* TiZr2HfO8 (Pmm2): CHGNet 0.3.0 (machine-learned potential) volume 10.8 Å³ per atom
* ZrTe2 (P-3m1), +2.25% biaxial strain in the (0001) plane: optB88-vdW (remark: without LO-TO splitting) top optical phonon 200 cm⁻¹